Q: What does optB88-vdW give for alpha-tin(II) oxide (ε_[110] = -3%, uniaxial)?
A: The strain energy per atom is 8.307 meV/atom and the σ (uniaxial, tension positive) is -4.602 GPa.